Crystal  Space group  Functional  Magnetization M [μB per atom]
RhTc₃  #194  DFT-r2SCAN  0.00